Simulation summary

crystal, space group, system, method, remark, formation energy [eV]
TiHf6C5N2, Cm, "neutral Hf vacancy (V_Hf) (site 6 of 6), 42-atom simulation cell, with respect to the elemental phases", DFT-HSE06, doubtful: it includes the strain energy of another functional's geometry, 7.0
MgHfNi2Bi2, Fdd2, "neutral Hf-on-Bi antisite, 24-atom cell, from the pure elements", DFT-r2SCAN, -, 1.7
Cu4La4O4SSe3, P4mm, "neutral O vacancy (V_O), 32-atom simulation cell, with respect to the elemental phases", MACE-MPA-0 (machine-learned potential), -, 5.4
Co4La2Ge3As, P4mm, "neutral Ge on the Co site (Ge_Co) (next to 2 As and 2 Ge), 30-atom simulation cell, with respect to the elemental phases", r2SCAN+rVV10, doubtful: it includes the strain energy of another functional's geometry, 1.3
Mo2Si3C5, Cm, "neutral interstitial H (H_i), 30-atom simulation cell, with respect to the elemental phases", DFT-HSE06, doubtful: it includes the strain energy of another functional's geometry, 0.7
V2Mo2S3Te5, P3m1, "neutral Te on the S site (Te_S) (site 3 of 3), 36-atom simulation cell, with respect to the elemental phases", PET-OMat-S (machine-learned potential), doubtful: it includes the strain energy of another functional's geometry, 0.6
La3ScPd12, P4/mmm, "neutral La interstitial, 32-atom cell, from the pure elements", MACE-MPA-0 (machine-learned potential), -, 4.4
CaMg4Rh, Pmma, "neutral Mg-on-Ca antisite, 24-atom cell, from the pure elements", DFT-r2SCAN, -, 0.8
TiCuAl6, Cmmm, "neutral Cu-on-Ti antisite, 32-atom cell, from the pure elements", BEEF-vdW, doubtful: it includes the strain energy of another functional's geometry, 1.6
Ga5Al2Sb7, P1, "neutral Sb vacancy (site 1 of 4), 28-atom cell, from the pure elements", SevenNet-0+D3(BJ) (machine-learned potential), -, 2.2
Ru6NbTa2Ti3, I4/mmm, "neutral Ru vacancy (V_Ru) (next to 2 Nb, 2 Ta and 4 Ti), 24-atom simulation cell, with respect to the elemental phases", r2SCAN-L, doubtful: it includes the strain energy of another functional's geometry, 1.5
SnSi6C, P1, "neutral C vacancy (V_C), 32-atom simulation cell, with respect to the elemental phases", optPBE-vdW, -, -0.7
InCuAg4, P3m1, "neutral Ag vacancy (V_Ag) (site 4 of 4), 24-atom simulation cell, with respect to the elemental phases", DFT-r2SCAN, -, 0.9
InIrSc2O8, Cmmm, "neutral Ir on the Sc site (Ir_Sc), 24-atom simulation cell, with respect to the elemental phases", PET-OMat-S (machine-learned potential), -, 6.1
Zn3Cd3Se5Te, Cm, "neutral Se vacancy (V_Se) (site 5 of 5), 36-atom simulation cell, with respect to the elemental phases", r2SCAN+rVV10, doubtful: it includes the strain energy of another functional's geometry, 2.8
Zr2PdAu, P4/mmm, "neutral Au vacancy, 32-atom cell, from the pure elements", r2SCAN+SOC, doubtful: it includes the strain energy of another functional's geometry, 2.5
Fe6MgGe6, P6/mmm, "neutral Fe on the Ge site (Fe_Ge) (site 2 of 3), 39-atom simulation cell, with respect to the elemental phases", DFT-HSE06, doubtful: it includes the strain energy of another functional's geometry, 0.0
Sn7CdO8, Amm2, "neutral Sn vacancy (V_Sn) (site 5 of 5), 32-atom simulation cell, with respect to the elemental phases", SCAN+rVV10, doubtful: it includes the strain energy of another functional's geometry, 3.7
CuCrO2, C2/m, "neutral H interstitial, 32-atom cell, from the pure elements", optB88-vdW, doubtful: it includes the strain energy of another functional's geometry, 0.9
Ga3AlPAs3, Pmm2, "neutral Ga-on-P antisite, 32-atom cell, from the pure elements", WC, -, 2.7
SnZnCu14, Amm2, "neutral Cu vacancy (V_Cu) (site 1 of 7), 48-atom simulation cell, with respect to the elemental phases", DFT-HSE06, doubtful: it includes the strain energy of another functional's geometry, 1.1
OsPbBaO6, P312, "neutral interstitial Xe (Xe_i), 27-atom simulation cell, with respect to the elemental phases", DFT-r2SCAN, -, 1.6
MoTiW2Te8, Pmm2, "neutral interstitial Cu (Cu_i), 24-atom simulation cell, with respect to the elemental phases", rev-vdW-DF2, doubtful: it includes the strain energy of another functional's geometry, 1.4
Ga3In3PSb5, Cm, "neutral P on the Sb site (P_Sb) (site 4 of 5), 36-atom simulation cell, with respect to the elemental phases", DFT-PBEsol, -, -0.3